Formula & Case & Theory & Remark & Minimum interatomic distance between Mo of the adsorbed molecule and Pt of the substrate surface [Å] & net Bader charge on the adsorbed molecule [e] \\
\hline
pristine Pt(111) & MoOF4 adsorbed, lateral cell area: 1.07 nm² & r2SCAN+rVV10 & its electronic state is in doubt & 3.26 & -0.15 \\